Simulation summary

Task: estimate the r2SCAN result for an O atom (neighbours Ga at 1.84 Å (which has 4 O), Ga at 1.84 Å (3 O), Zn at 1.89 Å (4 O); 2.61 Å from the defect) at an O vacancy holding one H (charge -1; as H on metal; the missing O was bonded to 3 Ga; nearest metals Ga at 1.8 Å, Ga at 1.8 Å, Ga at 1.9 Å, Zn at 3.6 Å and Ga at 3.6 Å) in gallium zinc oxide (amorphous, 5 Ga per 1 Zn) (remark: not checked against measurements; a learned potential made the glass; metals trap two of the electrons; without the cell's charged background, about 0.2 eV higher per unit of positive charge; with the core hole its sign may differ).
Answer: initial-state chemical shift of the O 1s binding energy from its mean in the defect-free film -0.39 eV and initial-state O 1s core-level binding energy shift relative to the same atom in the defect-free structure -0.69 eV

Task: estimate the r2SCAN result for an O atom (bonded to 3 Ga; to 1 In and 2 Ga without the defect; 1.60 Å from the defect) at interstitial H (charge -1; as a hydroxyl; nearest metals Ga at 2.4 Å, In at 2.7 Å, Ga at 2.8 Å, Ga at 3.0 Å and Ga at 3.0 Å) in a-InGaZnO (In:Ga:Zn = 3:2:1) (remark: not checked against measurements; a learned potential made the glass; metals trap two of the electrons, and in HSE06 such forms are almost never as stable as charge +1; without the cell's charged background, about 0.2 eV higher per unit of positive charge; with the core hole its sign may differ).
Answer: initial-state chemical shift of the O 1s binding energy from its mean in the defect-free film -0.07 eV and initial-state O 1s core-level binding energy shift relative to the same atom in the defect-free structure -0.03 eV

Task: estimate the r2SCAN result for an O atom (bonded to 2 In and 2 Ga; 3.01 Å from the defect) at interstitial H (charge -1; as a hydroxyl; nearest metals Ga at 2.4 Å, Ga at 2.5 Å, In at 2.6 Å, Ga at 2.7 Å and In at 2.9 Å) in amorphous In-Ga-Zn oxide (In:Ga:Zn = 2:3:1) (remark: not checked against measurements; a learned potential made the glass; it may ionize in a larger cell; metals trap two of the electrons, and in HSE06 such forms are almost never as stable as charge +1; without the cell's charged background, about 0.2 eV higher per unit of positive charge; with the core hole its sign may differ).
Answer: initial-state chemical shift of the O 1s binding energy from its mean in the defect-free film -0.02 eV and initial-state O 1s core-level binding energy shift relative to the same atom in the defect-free structure 0.03 eV

Q: What does r2SCAN give for an O atom (neighbours Ga at 1.78 Å (which has 4 O), In at 2.11 Å (5 O), In at 2.15 Å (6 O); 2.78 Å from the defect) at an O vacancy holding one H (charge +1; as H on metal; the missing O was bonded to 3 Ga; nearest metals Ga at 1.6 Å, Ga at 2.8 Å, Ga at 2.9 Å, In at 3.1 Å and Ga at 3.5 Å) in indium gallium oxide (amorphous, 1 In per 2 Ga) (remark: not checked against measurements; a learned potential made the glass; without the cell's charged background, about 0.2 eV higher per unit of positive charge; with the core hole its sign may differ)?
A: The initial-state chemical shift of the O 1s binding energy from its mean in the defect-free film is -0.55 eV and the initial-state O 1s core-level binding energy shift relative to the same atom in the defect-free structure is -0.51 eV.